First-principles data

[r2SCAN+rVV10] a single Pd adatom on one layer of pseudomorphic Pd on Cu(111) (remark: the adatom is metastable, as it's lower once it enters or rearranges the surface; the added element's arrangement is assumed): shortest distance to an Pd atom at the most stable adsorption site = 2.61 Å, height above the topmost atom of the clean surface at the most stable adsorption site = 2.30 Å, Bader charge at the lowest-energy site = -0.01 e, adatom local spin magnetic moment, magnitude, by Hirshfeld analysis at the energetically most favourable site = 0.00 μB
[DFT (PBEsol)] one adsorbed Cu atom on an Pd(100) substrate: dTS(ad–Pd), shortest, lowest-barrier hop = 2.38 Å, height h at the TS of the most favorable hop, above the top atom of the clean surface = 1.85 Å, net atomic charge from Bader analysis at the saddle of the easiest hop = 0.21 e, adatom local spin magnetic moment, magnitude, by Hirshfeld analysis at the saddle of the minimum-barrier hop = 0.00 μB